Computed values

crystal  symmetry  system  theory  remark  surface formation energy [J m-2]
RhTeS2  R-3m  (11-20) surface, 7.1 Å thick film  r2SCAN  -  0.69
MgNi4Ga3  R-3m  (10-10) surface, 4.7 Å thick film  HSE06  doubtful: it includes the strain energy of another functional's geometry  1.46
Ti3Ru2  P4/mmm  (101) surface, 9.0 Å thick film  HSEsol  doubtful: it includes the strain energy of another functional's geometry  3.09
KBr3  P-1  (010) surface, 12.3 Å thick film  PBEsol  -  0.06
Cu2CdGeSSe3  Cm  (010) surface, 8.0 Å thick film  BEEF-vdW  doubtful: it includes the strain energy of another functional's geometry  0.44
Sc4RhPt2Zn  R-3m  (10-10) surface, 4.0 Å thick film  r2SCAN  -  1.54
Sc3BiTe2  Immm  (001) surface, 18.6 Å thick film  vdW-DF3-opt2  -  0.87
ZrSnTe4  Imma  (110) surface, 14.0 Å film  OFR2  doubtful: it includes the strain energy of another functional's geometry  0.26
TaIr2Cu  I4/mmm  (100) surface, 7.9 Å thick film  mBEEF  doubtful: it includes the strain energy of another functional's geometry  2.94
TaRhAl2  P4/mmm  (110) surface, 8.3 Å thick film  HSE06  doubtful: it includes the strain energy of another functional's geometry  2.17
Au8ZnAl2  P-1  (001) surface, 13.2 Å thick film  r2SCAN  doubtful: it includes the strain energy of another functional's geometry  0.90
La2NiRuO6  P21/c  (010) surface, 11.3 Å thick film  MACE-MPA-0 (machine-learned potential)  -  1.11